DFT results

HBr adsorption on fluorinated bixbyite Y₂O₃(111), F coverage 9.3 nm⁻², coverage 0.52 per nm², reacted: split into Br (on Y) and H (on O), 1 Br-H bond opened by r2SCAN+rVV10 (remark: not checked against measurements; one of several forms of this termination; other products may be lower) => reactive adsorption energy from the gas (negative if exothermic) -1.79 eV
ClF₃ on Ge(100)(2×1) with a single OH and a single H on each dimer, the OH groups aligned on one side of the row, coverage 0.78 per nm², reacted: split into FCl (unbound) and 2 × F (on Ge), 2 Cl-F bonds opened by HSE06-D3//r2SCAN+rVV10 (remark: not checked against measurements; other products may be lower) => reactive adsorption energy from the gas (negative if exothermic) -5.14 eV
BCl₃ on GaN(10-10) with every surface Ga bonded to one F and every surface N bonded to one H, coverage 1.01 per nm², reacted: split into BFCl2 (with F from the surface, unbound) and Cl (on Ga), 1 B-Cl bond opened by rev-vdW-DF2//r2SCAN+rVV10 (remark: not checked against measurements; other products may be lower) => reactive adsorption energy from the gas (negative if exothermic) -1.24 eV